binary-encounter-Bethe (BEB) theory on Hartree-Fock orbitals with an ωB97M-V threshold gives gaseous SnClBr3 (name: tribromochlorotin) (remark: this method missed its lab check) a peak value of the total electron ionisation cross-section Q_ion of 17.2 Å². binary-encounter-Bethe (BEB) theory on G0W0 levels//ωB97X-D3(BJ) gives gaseous TiCl2(NMe2) (name: dichloro(dimethylamido)titanium) (remark: not checked against measurements) a peak value of the total electron ionisation cross-section Q_ion of 18.9 Å² and an electron kinetic energy at the ionisation cross-section peak (E_peak) of 72 eV. binary-encounter-Bethe (BEB) theory on Hartree-Fock orbitals with an ωB97M-V threshold gives gaseous WCl5(NEt2) (name: pentachloro(diethylamido)tungsten) (remark: not checked against measurements) a peak value of the total electron ionisation cross-section Q_ion of 30.8 Å² and an electron kinetic energy at the ionisation cross-section peak (E_peak) of 75 eV. binary-encounter-Bethe (BEB) theory on Hartree-Fock orbitals with an ωB97M-V threshold predicts that gaseous Fe(cod) (name: (1,5-cyclooctadiene)iron) (remark: not checked against measurements; spin-contaminated) has a peak value of the total electron ionisation cross-section Q_ion of 23.6 Å² and an electron kinetic energy at the ionisation cross-section peak (E_peak) of 76 eV. binary-encounter-Bethe (BEB) theory on Hartree-Fock orbitals with an ωB97M-V threshold predicts that gaseous MgCl(NCO) (name: chloro(isocyanato)magnesium) (remark: this method missed its lab check) has a peak value of the total electron ionisation cross-section Q_ion of 9.70 Å². binary-encounter-Bethe (BEB) theory on Hartree-Fock orbitals with an ωB97M-V threshold predicts that gaseous AlMe(PH3) (name: methyl(phosphine)aluminium) (remark: this method missed its lab check) has a peak value of the total electron ionisation cross-section Q_ion of 12.2 Å². binary-encounter-Bethe (BEB) theory on G0W0 levels//ωB97X-D3(BJ) gives gaseous AlH3(OH2) (name: aquatrihydridoaluminium) (remark: this method missed its lab check) a peak value of the total electron ionisation cross-section Q_ion of 7.07 Å². binary-encounter-Bethe (BEB) theory on Hartree-Fock orbitals with an ωB97M-V threshold predicts that gaseous InCl2I (name: dichloroiodoindium) (remark: this method missed its lab check) has a peak value of the total electron ionisation cross-section Q_ion of 14.3 Å². binary-encounter-Bethe (BEB) theory on G0W0 levels//ωB97X-D3(BJ) gives gaseous Ru(C2H4)(CO)2 (name: dicarbonyl(ethylene)ruthenium) (remark: not checked against measurements) a peak value of the total electron ionisation cross-section Q_ion of 18.6 Å² and an electron kinetic energy at the ionisation cross-section peak (E_peak) of 78 eV. binary-encounter-Bethe (BEB) theory on Hartree-Fock orbitals with an ωB97M-V threshold predicts that gaseous InBr2 (name: indium dibromide) (remark: this method missed its lab check) has a peak value of the total electron ionisation cross-section Q_ion of 11.8 Å². binary-encounter-Bethe (BEB) theory on Hartree-Fock orbitals with an ωB97M-V threshold predicts that gaseous SiClBr (name: bromochlorosilylene) (remark: this method missed its lab check) has a peak value of the total electron ionisation cross-section Q_ion of 10.3 Å². binary-encounter-Bethe (BEB) theory on G0W0 levels//ωB97X-D3(BJ) gives gaseous YCl2Br (name: bromodichloroyttrium) (remark: not checked against measurements) a peak value of the total electron ionisation cross-section Q_ion of 15.5 Å² and an electron kinetic energy at the ionisation cross-section peak (E_peak) of 65 eV. binary-encounter-Bethe (BEB) theory on G0W0 levels//ωB97X-D3(BJ) gives gaseous GeMe2(iPr) (name: isopropyldimethylgermanium) (remark: this method missed its lab check) a peak value of the total electron ionisation cross-section Q_ion of 19.8 Å². binary-encounter-Bethe (BEB) theory on G0W0 levels//ωB97X-D3(BJ) gives gaseous SnS2 (name: tin disulfide) (remark: this method missed its lab check) a peak value of the total electron ionisation cross-section Q_ion of 12.3 Å². binary-encounter-Bethe (BEB) theory on G0W0 levels//ωB97X-D3(BJ) gives gaseous OH (name: hydroxyl radical) (remark: this method missed its lab check) a peak value of the total electron ionisation cross-section Q_ion of 1.99 Å². binary-encounter-Bethe (BEB) theory on Hartree-Fock orbitals with an ωB97M-V threshold predicts that gaseous SiMe3(nPr) (name: trimethyl(propyl)silane) (remark: this method missed its lab check) has a peak value of the total electron ionisation cross-section Q_ion of 20.1 Å². binary-encounter-Bethe (BEB) theory on G0W0 levels//ωB97X-D3(BJ) predicts that gaseous Se(OEt) (name: ethoxoselenium) (remark: this method missed its lab check) has a peak value of the total electron ionisation cross-section Q_ion of 11.7 Å². binary-encounter-Bethe (BEB) theory on Hartree-Fock orbitals with an ωB97M-V threshold gives gaseous BrCl (name: bromine monochloride) (remark: this method missed its lab check) a peak value of the total electron ionisation cross-section Q_ion of 7.17 Å². binary-encounter-Bethe (BEB) theory on Hartree-Fock orbitals with an ωB97M-V threshold gives gaseous GaMe2(hmds) (name: (bis(trimethylsilyl)amido)dimethylgallium) (remark: this method missed its lab check) a peak value of the total electron ionisation cross-section Q_ion of 33.9 Å². binary-encounter-Bethe (BEB) theory on G0W0 levels//ωB97X-D3(BJ) gives gaseous HfH(NMe2)2 (name: bis(dimethylamido)hydridohafnium) (remark: not checked against measurements) a peak value of the total electron ionisation cross-section Q_ion of 23.6 Å² and an electron kinetic energy at the ionisation cross-section peak (E_peak) of 68 eV. binary-encounter-Bethe (BEB) theory on G0W0 levels//ωB97X-D3(BJ) gives gaseous GeF(NH2) (name: amidofluorogermanium) (remark: this method missed its lab check) a peak value of the total electron ionisation cross-section Q_ion of 7.19 Å². binary-encounter-Bethe (BEB) theory on G0W0 levels//ωB97X-D3(BJ) predicts that gaseous CrF5 (name: chromium pentafluoride) (remark: not checked against measurements) has a peak value of the total electron ionisation cross-section Q_ion of 9.17 Å² and an electron kinetic energy at the ionisation cross-section peak (E_peak) of 121 eV. binary-encounter-Bethe (BEB) theory on Hartree-Fock orbitals with an ωB97M-V threshold gives gaseous Sb(SMe)3 (name: tris(methanethiolato)antimony) (remark: this method missed its lab check) a peak value of the total electron ionisation cross-section Q_ion of 24.2 Å². binary-encounter-Bethe (BEB) theory on Hartree-Fock orbitals with an ωB97M-V threshold gives gaseous Al(OSiH3) (name: (siloxo)aluminium) (remark: this method missed its lab check) a peak value of the total electron ionisation cross-section Q_ion of 8.48 Å².